| compound | symmetry | theory | result |
|---|---|---|---|
| Sc<sub>3</sub>RuPd<sub>2</sub>Ga<sub>3</sub> | P-62m | r2SCAN meta-GGA | bare conduction-electron plasma energy E<sub>p</sub> 3.15 eV; minimum principal-axis bare plasma energy ħω_p,min 2.46 eV; energy of the lowest-lying plasmon 14.14 eV; solar absorptance of an opaque sample 46 %; T<sub>vis</sub> of a 10 nm film 27 %; hyperbolic window width 0.00 eV |
| Ag<sub>2</sub>PdF<sub>6</sub> | P4<sub>2</sub>/mnm | r2SCAN meta-GGA | volume per atom 15.0 Å³/atom |